First-principles data

PBE0-D3(BJ) gives gaseous BH3 (10 Pa in N2 carrier gas at 100 Pa) (remark: not checked against measurements) a log10 of the equilibrium monomer fraction at 100 °C, per formula unit of -7.9, a log10 of the equilibrium monomer fraction at 200 °C, per formula unit of -5.1, a log10 of the equilibrium monomer fraction at 300 °C, per formula unit of -3.2 and a log10 of the equilibrium monomer fraction at 400 °C, per formula unit of -1.9.
r2SCAN-D4//PBE0-D3(BJ) gives gaseous TiBr4 (10 Pa in N2 carrier gas at 100 Pa) (remark: not checked against measurements) a log10 of the equilibrium monomer fraction at 100 °C, per formula unit of 0.0, a log10 of the equilibrium monomer fraction at 200 °C, per formula unit of 0.0, a log10 of the equilibrium monomer fraction at 300 °C, per formula unit of 0.0 and a log10 of the equilibrium monomer fraction at 400 °C, per formula unit of 0.0.
ωB97M-V//PBE0-D3(BJ) predicts that gaseous TaBr5 (10 Pa in 100 Pa of N2) (remark: not checked against measurements) has a log10 of the equilibrium monomer fraction at 100 °C, per formula unit of 0.0, a log10 of the equilibrium monomer fraction at 200 °C, per formula unit of 0.0, a log10 of the equilibrium monomer fraction at 300 °C, per formula unit of 0.0 and a log10 of the equilibrium monomer fraction at 400 °C, per formula unit of 0.0.
ωB97M(2)//PBE0-D3(BJ) predicts that gaseous CuI (10 Pa in 100 Pa of N2) (remark: not checked against measurements) has a log10 of the equilibrium monomer fraction at 100 °C, per formula unit of -18.9, a log10 of the equilibrium monomer fraction at 200 °C, per formula unit of -13.2, a log10 of the equilibrium monomer fraction at 300 °C, per formula unit of -9.5 and a log10 of the equilibrium monomer fraction at 400 °C, per formula unit of -6.9.